DFT results

1. bcc molybdenum, cell and coordinates from the r²SCAN meta-GGA: r2SCAN + SOC product of bulk resistivity and electron mean free path, ρ₀λ, for constant mean free path 6.32 ×10⁻¹⁶ Ω m²
2. Al(100) substrate with a pseudomorphic Pd coating: r2SCAN+rVV10 biaxial misfit strain relative to the film's own fcc (100) plane (tensile positive) 2.5 %